First-principles data

near-interface Si vacancy, SiO₂ on relaxed (001) Si₀.₅Ge₀.₅, at a depth of 4.9 Å in the Si₀.₅Ge₀.₅ from interface 2, with 2 Ge + 2 Si as nearest neighbors by HSE (remark: one site in one model; one charge is only metastable; not converged with the cell's size; this method missed its lab check) -> thermodynamic charge-state transition energy (+1/0) from the valence band top of Si₀.₅Ge₀.₅ -0.26 eV, conduction band minimum of Si₀.₅Ge₀.₅ minus the (+1/0) charge transition level 1.19 eV, thermodynamic charge-state transition energy (+1/0) measured from the valence band top of amorphous SiO₂ 3.99 eV, Ec − E(+1/0), amorphous SiO₂ 3.48 eV